AlRu (Pm3̄m, #221), step (edge ∥ [011]) on the (100) surface (Al termination), unreconstructed, one layer high, from the vicinal (3 -1 1) surface with terraces 6.3 Å wide, third lowest-energy edge termination in PBEsol at midway chemical potentials, whose least coordinated atom is Al with 7 neighbours, with 1 fewer Al atom per period than the crystal and its terraces would have, for the Ru atom with 12 neighbours within 3.09 Å
functional: DFT (PBEsol)
outward displacement from the bulk position normal to the vicinal surface: 0.07 Å
average change from bulk in the lengths of bonds to neighboring atoms: -0.3 %
centre of the occupied d band (εd − EF): -2.17 eV